{"compound": "RbO", "space_group": "P-62m", "system": "using the KO cell parameters", "method": "PBEsol", "min. optical phonon freq. at Γ (imag. as negative) [cm-1]": 54.75, "one-third of the trace of the high-frequency dielectric tensor": 3.033, "isotropically averaged refractive index n(λ → ∞)": 1.742, "birefringence Δn (n_e − n_o)": 0.068}
{"compound": "GeSi3", "space_group": "P3m1", "system": "at 2 GPa", "method": "Tersoff (force field)", "min. optical phonon freq. at Γ (imag. as negative) [cm-1]": 143.9}
{"compound": "AgScSSe", "space_group": "Cc", "method": "PET-OMat-S (machine-learned potential)", "min. optical phonon freq. at Γ (imag. as negative) [cm-1]": 27.96}
{"compound": "Zr2Ni2GeSi", "space_group": "Pmn2_1", "method": "MACE-MPA-0 (machine-learned potential)", "min. optical phonon freq. at Γ (imag. as negative) [cm-1]": 87.16}